DFT results

Crystal  Symmetry  Theory  Result
Ce2RbSbS8  Cm, No. 8  r2SCAN+rVV10 shifted to the HSE06 gap  RI (long-wavelength limit) 2.64; electronic dielectric constant 6.99; 589 nm refractive index 3.42; birefringence in the long-wavelength limit 0.387; Δn at 589 nm 0.862; direct-transition absorption onset at α = 1 × 10⁴ cm⁻¹ 1.95 eV
KC4O3SF9  P-1, No. 2  r2SCAN+rVV10 shifted to the HSE06 gap  RI (long-wavelength limit) 1.48; electronic dielectric constant 2.18; 589 nm refractive index 1.48; birefringence in the long-wavelength limit 0.034; Δn at 589 nm 0.033; Vd 89